First-principles data

At the GW (G0W0@PBE) level, delafossite YCuO2 in R-3m (+2.4% biaxial strain in the (10-10) plane, other dimensions held) shows a computed band gap of 3.76 eV. Experiment gives unstrained YCuO2 (phase not stated) an optical gap of 3.5 eV.
According to PBEsol, monoclinic Ag2 S3 Si1 in P2_1/c (+3% uniaxial strain along [010], other dimensions held) has a computed band gap of 1.26 eV.
At the HSE06+D3 level, monoclinic hafnium trisulfide in P2_1/m (+1% uniaxial strain along [010]) shows a computed band gap of 1.99 eV. Experiment gives unstrained HfS3 (ZrSe3 type, P21/m) an optical gap of 2.8 eV (optical absorption).
According to TM, monoclinic Nb1 Te4 Ti2 in C2/m (+2.25% biaxial strain in the (001) plane) has a computed band gap of 0.00 eV.